At the r2SCAN meta-GGA level, tetragonal AgAu$_{2}$Cu (P4/mmm, No. 123) shows a color coordinate L* of 86, a CIELAB a* of 3, a colour coordinate b* of 24 and a CIELAB chroma of 24.

According to r2SCAN meta-GGA, cubic Ge$_{6}$Lu$_{4}$Os$_{7}$ (Im-3m, No. 229) has a magnitude of the Ge quadrupole coupling constant of 5.93 MHz and a highest nuclear quadrupole resonance frequency of germanium of 0.989 MHz.

According to r2SCAN meta-GGA, rhombohedral Au$_{2}$Ni$_{3}$Sn$_{2}$ (R-3m, No. 166) has a resistivity × MFP, worst axis of 14.5 ×10⁻¹⁶ Ω m².

According to r²SCAN+U, monoclinic lithium molybdate(IV) (C2/m, No. 12) has a conduction-band effective mass along b of 1.3 m0, an effective electron mass at 8° to the [101] direction of 1.4 m0 and an effective electron mass at 7° to the [10−1] direction of 3.1 m0.